Computed values

ωB97M-V/C-PCM//B3LYP-D4 run on H3PO4-mediated Si–N bond cleavage in the Si(NH2)F2-NH2 cluster model of SiN_x in water, 3 extra explicit H2O, [etchant] = 1 M, associative pathway (remark: this method missed its lab check; the change with temperature is unreliable; ωB97M-V's Si-N barriers are far below those from measured etch rates) finished: base-10 logarithm of the per-bond Eyring rate in s⁻¹ at 80 °C and an etchant concentration of 1 mol L⁻¹ = 4.2, base-10 logarithm of the per-bond Eyring rate in s⁻¹ at 160 °C and an etchant concentration of 1 mol L⁻¹ = 5.6
r²SCAN with semicore states run on amorphous multicomponent oxide with In, Ga and Zn cations in a mole ratio of 1:3:2, In atom (bonded to 6 O at 2.08 to 2.28 Å), defect-free quenched configuration #4 (remark: such values missed their lab check, which had only other elements; a learned potential made the glass) finished: C_Q(¹¹⁵In) = -241 MHz
r2SCAN run on amorphous In-Sn oxide (In:Sn = 9:1) (remark: a learned potential made the glass; not checked against measurements; this method's gaps are too narrow, to judge by measurements on In-Ga-Zn oxides; larger cells give narrower gaps) finished: theoretical band gap counting localized tail states as band states = 1.00 eV
r²SCAN+rVV10 run on short-circuited Al(001)/PbZr0.5Ti0.5O3(001)/Al(001) capacitor with a tetragonal P4mm film, 17 cation planes thick, ending in PbO, ordered alloy, fcc Al strained to fit the film, abrupt single-domain model, at the interface that the polarization points toward (remark: not checked against measurements; an electrode reconstructed) finished: interfacial O–Al contact density (O in the film, Al in the electrode) = 3.1 per nm², shortest O(film)–Al(electrode) distance = 1.85 Å, average O–Al contact length (O in the film, Al in the electrode) = 1.85 Å, interfacial Pb–Al contact density (Pb in the film, Al in the electrode) = 6.3 per nm², shortest Pb(film)–Al(electrode) distance = 2.79 Å, average Pb–Al contact length (Pb in the film, Al in the electrode) = 2.79 Å